{"compound": "SrAgAsO4", "space_group": "Cmcm", "method": "r²SCAN", "formation energy [eV/atom]": -1.8}
{"compound": "YSc₂Pt₆Pd₃", "space_group": "C2/m, monoclinic", "method": "PET-OMat-S (machine-learned potential)", "formation energy [eV/atom]": -1.0}